Computed values

| crystal | symmetry | case | theory | result |
|---|---|---|---|---|
| tetragonal Ba2ClCsS4Sn | I4/mcm | - | r²SCAN+rVV10 | formation energy -1.86 eV/atom |
| tetragonal BrCs2F5Pb | I4mm | - | r²SCAN+rVV10 | density 5.27 g/cm³; cohesive energy 3.60 eV/atom |
| tetragonal Mn2MoSn | I4/mmm | - | r²SCAN | largest atomic moment 3.46 μB; magnetisation 0.00 T; size of the spin polarisation at Fermi level 0.0 % |
| orthorhombic CrO6RuSr2 | Cmc21 | - | r²SCAN | formation energy -2.40 eV/atom |
| triclinic HfN8P2Th2Zn | P1 | - | r²SCAN | net magnetic moment 0.00 μB/atom |
| monoclinic MgC2O4 (anhydrous magnesium oxalate) | P21/c | - | r²SCAN | net magnetic moment 0.00 μB/atom |
| tetragonal AlTaO4 (aluminum orthotantalate) | I41md | - | HSE | formation energy -3.00 eV/atom |
| cubic Li3S4V | P-43m | - | HSE | theoretical band gap 3.00 eV |
| LiMgFeH7 | Pmn21 | compare: mixture | PBE against the same mixture | energy in PBE above the mixture of its competing phases 27 meV per atom |
| Y6PtI10 | P-1 | no spin | r²SCAN+rVV10 | theoretical band gap 0.74 eV |
| monoclinic K2O12STi6 | C2/m | - | r²SCAN+rVV10 | shear modulus 24 GPa; Young's modulus 62 GPa |
| hexagonal BrCaHS | P63mc | - | G0W0 from r²SCAN, before the exciton | theoretical band gap by G0W0, before the exciton 6.75 eV |